DFT results

Task: estimate the r2SCAN meta-GGA result for ZrAu2 in #139.
Answer: ωp 2.64 eV, Fermi velocity vF (rms) 3.75 ×10⁵ m/s, electrical resistivity times electron MFP 30.5 ×10⁻¹⁶ Ω m², min. plasma freq. 2.25 eV, largest intraband plasma frequency 2.81 eV and ρ0λ along the best axis 26.7 ×10⁻¹⁶ Ω m²

Q: What does r2SCAN meta-GGA give for HfZrZn2Ga in #38?
A: The ωp is 3.38 eV, the Fermi velocity vF (rms) is 4.31 ×10⁵ m/s, the electrical resistivity times electron MFP is 19.5 ×10⁻¹⁶ Ω m², the min. plasma freq. is 3.11 eV, the largest intraband plasma frequency is 3.85 eV and the ρ0λ along the best axis is 15.1 ×10⁻¹⁶ Ω m².

Q: What does r2SCAN meta-GGA give for MgAu4Zn2Al in R-3m?
A: The ωp is 8.47 eV, the Fermi velocity vF (rms) is 13.7 ×10⁵ m/s, the electrical resistivity times electron MFP is 9.69 ×10⁻¹⁶ Ω m², the min. plasma freq. is 8.08 eV, the largest intraband plasma frequency is 8.66 eV and the ρ0λ along the best axis is 9.26 ×10⁻¹⁶ Ω m².

Task: estimate the r2SCAN meta-GGA result for Sc6HfZr3 in P21/m.
Answer: ωp 2.21 eV, Fermi velocity vF (rms) 2.01 ×10⁵ m/s, electrical resistivity times electron MFP 21.7 ×10⁻¹⁶ Ω m², min. plasma freq. 1.13 eV, largest intraband plasma frequency 3.06 eV and ρ0λ along the best axis 12.0 ×10⁻¹⁶ Ω m²

Task: estimate the r2SCAN meta-GGA result for Sc6As2TeSe3 in #12.
Answer: ωp 2.95 eV, Fermi velocity vF (rms) 4.08 ×10⁵ m/s, electrical resistivity times electron MFP 24.7 ×10⁻¹⁶ Ω m², min. plasma freq. 2.18 eV, largest intraband plasma frequency 3.66 eV and ρ0λ along the best axis 16.9 ×10⁻¹⁶ Ω m²

Task: estimate the r2SCAN meta-GGA result for Rb2PaO4 in #139.
Answer: ωp 1.11 eV, Fermi velocity vF (rms) 2.04 ×10⁵ m/s, electrical resistivity times electron MFP 87.9 ×10⁻¹⁶ Ω m², min. plasma freq. 0.13 eV, largest intraband plasma frequency 1.36 eV and ρ0λ along the best axis 58.9 ×10⁻¹⁶ Ω m²

Task: estimate the r2SCAN meta-GGA result for Y7NiS5 in Cmcm.
Answer: ωp 2.70 eV, Fermi velocity vF (rms) 3.63 ×10⁵ m/s, electrical resistivity times electron MFP 26.7 ×10⁻¹⁶ Ω m², min. plasma freq. 2.10 eV, largest intraband plasma frequency 3.31 eV and ρ0λ along the best axis 18.9 ×10⁻¹⁶ Ω m²

Q: What does r2SCAN meta-GGA give for Ba3Rh4Zn2 in #12?
A: The ωp is 2.02 eV, the Fermi velocity vF (rms) is 3.44 ×10⁵ m/s, the electrical resistivity times electron MFP is 44.7 ×10⁻¹⁶ Ω m², the min. plasma freq. is 1.60 eV, the largest intraband plasma frequency is 2.54 eV and the ρ0λ along the best axis is 27.5 ×10⁻¹⁶ Ω m².

Q: What does r2SCAN+rVV10 give for Ba5RhSb2 in Pbam?
A: The ωp is 1.44 eV, the Fermi velocity vF (rms) is 4.07 ×10⁵ m/s, the electrical resistivity times electron MFP is 98.0 ×10⁻¹⁶ Ω m², the min. plasma freq. is 0.39 eV, the largest intraband plasma frequency is 2.09 eV and the ρ0λ along the best axis is 46.0 ×10⁻¹⁶ Ω m².

Q: What does r2SCAN meta-GGA give for SrZn2Ga6 in #123?
A: The ωp is 7.42 eV, the Fermi velocity vF (rms) is 11.7 ×10⁵ m/s, the electrical resistivity times electron MFP is 11.1 ×10⁻¹⁶ Ω m², the min. plasma freq. is 3.61 eV, the largest intraband plasma frequency is 8.72 eV and the ρ0λ along the best axis is 8.34 ×10⁻¹⁶ Ω m².

Q: What does r2SCAN meta-GGA give for CaAu4In in #65?
A: The ωp is 6.15 eV, the Fermi velocity vF (rms) is 9.69 ×10⁵ m/s, the electrical resistivity times electron MFP is 13.1 ×10⁻¹⁶ Ω m², the min. plasma freq. is 5.51 eV, the largest intraband plasma frequency is 6.53 eV and the ρ0λ along the best axis is 11.8 ×10⁻¹⁶ Ω m².

Task: estimate the r2SCAN meta-GGA result for Hf2IrAu3 in #99.
Answer: ωp 3.54 eV, Fermi velocity vF (rms) 4.47 ×10⁵ m/s, electrical resistivity times electron MFP 18.4 ×10⁻¹⁶ Ω m², min. plasma freq. 2.20 eV, largest intraband plasma frequency 4.05 eV and ρ0λ along the best axis 14.5 ×10⁻¹⁶ Ω m²